| Crystal | Space group | Functional | Remark | Result |
|---|---|---|---|---|
| P63mc BeO(0001)B on Cmc21 Mg2PN3(100), fit 2 | - | r2SCAN+rVV10 | - | interfacial work of separation 2.01 J/m2; minimum distance across the interface d_min 1.57 Å; dipole-induced potential shift at the interface 0.407 eV |
| KF (100) (Fm3̄m)/RbNdO₂ (101̄4) (R3̄m) interface | - | r2SCAN+rVV10 with HSE06 band edges | 4f levels left out | VBO (film relative to the substrate) -3.34 eV; CBO (film relative to the substrate) 0.269 eV |
| WV₂TaB₂ | Amm2 | r²SCAN | - | mean atomic volume 11.7 Å^3/atom |
| Fd-3m LuRh2(100) on Fm-3m LiCl(100) | - | r2SCAN+rVV10 | this method failed a lab check: work of separation | interfacial work of separation 0.645 J/m2 |
| GeS (001) (Pnma)/InSe (0001) (P6̄m2) interface | - | r2SCAN+rVV10 with HSE06 band edges | - | VBO (film relative to the substrate) 0.581 eV; CBO (film relative to the substrate) 1.17 eV |
| AlInP₂ (100) (P4̄m2) [zincblende (110)]/ZnSe (110) (F4̄3m) interface | - | r2SCAN+rVV10 with HSE06 band edges | - | VBO (film relative to the substrate) 0.386 eV; CBO (film relative to the substrate) 0.231 eV |
| CuAlO₂ (112̄0) (P6₃/mmc) on top of CaPdF₆ (011̄2) (R3̄) | - | r2SCAN+rVV10 | - | interfacial work of separation 1.88 J/m2; minimum distance across the interface d_min 1.76 Å; dipole-induced potential shift at the interface -2.40 eV |
| Cu₂GeTe₃ (121) (Imm2) on top of Na₃Sb (0001) (P6₃/mmc), coincidence cell 2 | - | r2SCAN+rVV10 | this method failed a lab check: work of separation | interfacial work of separation 0.749 J/m2 |
| Ir (111) (Fm3̄m) on top of HgCdO₂ (100) (C2/m) | - | r2SCAN+rVV10 | this method failed a lab check: work of separation | interfacial work of separation 1.65 J/m2 |
| ZnO₂H₂ (010) (P2₁2₁2₁) on top of WS₂ (0001) (P6₃/mmc) | - | r2SCAN+rVV10 | - | interfacial work of separation 0.340 J/m2; minimum distance across the interface d_min 2.60 Å; dipole-induced potential shift at the interface 0.645 eV |
| monolayer phosphorene on Ga(010) | - | r2SCAN+rVV10 with HSE06 band edges | the sheet didn't stay whole; this method failed a lab check: a barrier's change between two contacts, against spectra | n-type barrier height 0.692 eV; p-type barrier height 0.825 eV |
| β-Al0.25In0.25Ga1.5O3/β-AlGa0.5In0.5O3 heterostructure, strained to β-AlGa0.5In0.5O3 (010) | - | a dielectric-dependent hybrid + SOC | this method failed a lab check: barrier for holes | VBO (first layer relative to the second layer) 0.106 eV |
| HfSe₃ (001) (P2₁/m) on top of Sr₃BiN (110) (Pm3̄m) | - | r2SCAN+rVV10 | - | interfacial work of separation 0.882 J/m2; minimum distance across the interface d_min 3.17 Å; dipole-induced potential shift at the interface 2.84 eV |
| CdSe (101̄0) (P6₃mc) on top of HgCdTe₂ (100) (P4̄m2) [zincblende (110)] | - | r2SCAN+rVV10 | - | interfacial work of separation 0.261 J/m2; minimum distance across the interface d_min 2.80 Å; dipole-induced potential shift at the interface 0.466 eV |
| P21/m TaS3(10-2) on I4/mcm BaTe2(112) | - | r2SCAN+rVV10 | - | minimum distance across the interface d_min 3.02 Å; dipole-induced potential shift at the interface 0.707 eV |
| BaO (100) (Fm3̄m)/MgTi₂O₅ (001) (Cmcm) interface | - | r2SCAN+rVV10 with HSE06 band edges | - | VBO (film relative to the substrate) 1.40 eV; CBO (film relative to the substrate) 0.175 eV |